Computed values

Calculations on a surface Co atom (bonded to 9 Co, and to Cl of the adsorbate; level with the adsorbate-free surface's top heavy atom; one of 6 alike) beside reacted SOCl2 (split into S (on Co), O (on Co) and 2 × Cl (on Co)) on uncovered (0001) face of cobalt (adsorbate coverage of 1.19 per nm²) with RPBE ΔSCF on r2SCAN+rVV10 geometries (remark: its calibration, in a metal, may not carry over; other products may be lower; about the mean of a spin-split line) yield a core-level Co 2p3/2 binding energy (from the Fermi level, calibrated to one measured line) of 778.11 eV.